First-principles data

Task: estimate the DFT (r2SCAN) result for monoclinic In₂Ge₂O₇.
Answer: crystal density 5.66 g/cc, formation energy with respect to competing phases -5 meV/atom and cohesive energy 4.79 eV/atom

Task: estimate the DFT (r2SCAN) result for Al1 Ga1 Ru3 Zn1 (P4mm).
Answer: crystal density 9.60 g/cc, formation energy with respect to competing phases 79 meV/atom, cohesive energy 4.77 eV/atom and density of states at the Fermi level 0.82 per eV per atom

Q: What does DFT (r2SCAN) give for La3 O12 Ti4 (Im3̄)?
A: The crystal density is 5.60 g/cc, the formation energy with respect to competing phases is 23 meV/atom, the cohesive energy is 6.96 eV/atom and the density of states at the Fermi level is 0.23 per eV per atom.

Q: What does DFT (PBEsol) give for Ni4Hg2ZnAl2 (I4/mmm)?
A: The crystal density is 10.37 g/cc, the formation energy with respect to competing phases is 68 meV/atom and the density of states at the Fermi level is 0.41 per eV per atom.

Task: estimate the r2SCAN+rVV10 result for Cd9 O2 S7 (P4̄m2).
Answer: crystal density 5.18 g/cc, formation energy with respect to competing phases 39 meV/atom and cohesive energy 3.04 eV/atom

Task: estimate the DFT (r2SCAN) result for Ni1 P1 Ta4 (Pmc2₁).
Answer: crystal density 14.40 g/cc, formation energy with respect to competing phases 173 meV/atom, cohesive energy 7.10 eV/atom and density of states at the Fermi level 0.68 per eV per atom

Task: estimate the DFT (r2SCAN) result for Hf1 In2 Pt1 Ru2 (P4/mmm).
Answer: crystal density 13.17 g/cc, formation energy with respect to competing phases 74 meV/atom, cohesive energy 5.43 eV/atom and density of states at the Fermi level 0.22 per eV per atom

Q: What does DFT (r2SCAN) give for KC9 (P-62m)?
A: The crystal density is 1.90 g/cc, the formation energy with respect to competing phases is 16 meV/atom, the cohesive energy is 6.97 eV/atom and the density of states at the Fermi level is 0.25 per eV per atom.

Task: estimate the DFT (r2SCAN) result for Hf1 O4 Pb1 (Pnc2).
Answer: crystal density 9.62 g/cc, formation energy with respect to competing phases 36 meV/atom and cohesive energy 5.77 eV/atom

Q: What does r2SCAN+rVV10 give for SrCdSbF (P4/nmm)?
A: The crystal density is 6.08 g/cc, the formation energy with respect to competing phases is 16 meV/atom and the cohesive energy is 3.73 eV/atom.

Q: What does DFT (r2SCAN) give for B2 Nb1 Ti1 (Amm2)?
A: The crystal density is 6.13 g/cc, the formation energy with respect to competing phases is -1 meV/atom, the cohesive energy is 6.75 eV/atom and the density of states at the Fermi level is 0.40 per eV per atom.

Q: What does DFT (r2SCAN) give for Co1 Re1 V2 (P4/mmm)?
A: The crystal density is 11.09 g/cc, the formation energy with respect to competing phases is 32 meV/atom, the cohesive energy is 5.67 eV/atom and the density of states at the Fermi level is 0.47 per eV per atom.